Calculated properties

triclinic Cd8Mg3PbTe12 (#1)
functional: HSEsol
formation energy from the elements: -0.61 eV atom⁻¹

rhombohedral Sb3AsTe3 (#166)
functional: r2SCAN
formation energy from the elements: -0.07 eV atom⁻¹

orthorhombic Sn7Hf8GeO32 (#69)
functional: r2SCANh
calculated band gap with SOC: 3.90 eV
density: 8.14 g/cm^3
energy relative to the most stable decomposition products: 42 meV per atom

orthorhombic RuBa2O3 (#71)
functional: r2SCAN
density: 6.67 g/cm^3
energy relative to the most stable decomposition products: 87 meV per atom
cohesive energy of the solid: 5.32 eV atom⁻¹